Computed values

## URh2Si2 (I4/mmm), +3.6% biaxial strain in the (110) plane
HSEsol results
electronic density of states near the Fermi level (within about 0.4 eV): 0.308 states/eV per atom
largest single-site spin moment (m_max): 2.203 μ_B
experimental value: unstrained URh2Si2 (ThCr2Si2 type, I4/mmm): ordered moment 1.95 μB (for U)

## Nb2Re2S5Te3 (P3m1), -1% biaxial strain in the (0001) plane
DFT-LDA results
electronic density of states near the Fermi level (within about 0.4 eV): 0.721 states/eV per atom

## InGaAlTe4 (I-4)
HSE results
electronic density of states near the Fermi level (within about 0.4 eV): 0.235 states/eV per atom

## TaRuCu3Pt (R3m)
r²SCAN results
electronic density of states near the Fermi level (within about 0.4 eV): 0.790 states/eV per atom

## Mo3Si4C7 (R3m), at 2.5 GPa
r²SCAN results
remark: doubtful: the average over energy may be far from the value at the Fermi level itself, and can even change the other way
electronic density of states near the Fermi level (within about 0.4 eV): 0.339 states/eV per atom

## In6N2P3Sb (Pm), +1% biaxial strain in the (010) plane, other dimensions held
HSE results
electronic density of states near the Fermi level (within about 0.4 eV): 0.068 states/eV per atom

## ZrSnPt3Se10 (P3m1)
vdW-DF-C09 results
electronic density of states near the Fermi level (within about 0.4 eV): 0.187 states/eV per atom

## NbPt4Se8Te2 (P3m1), at 2 GPa
r2SCAN+D3(BJ) results
electronic density of states near the Fermi level (within about 0.4 eV): 0.331 states/eV per atom